Calculated properties

- wurtzite gallium(III) nitride, substitutional oxygen on the nitrogen site paired with a gallium vacancy, charge 0, spin 1, about Cs symmetry, nucleus: Ga with 4 N at 1.87 to 1.99 Å, 3.3 Å from the atom with the most spin, mean of 2 alike: hybrid DFT (HSE06) (remark: the ground state is unsure) nuclear quadrupole coupling constant (NQCC) of gallium-69 -24.5 MHz, nuclear quadrupole coupling asymmetry η 0.12, Voronoi atomic spin population ρ -0.002 electrons, integrated s spin density inside the atomic PAW sphere -0.001 electrons, p-projected spin magnetization within the atom's PAW sphere -0.001 electrons, d-orbital spin population in the atom's PAW sphere 0.001 electrons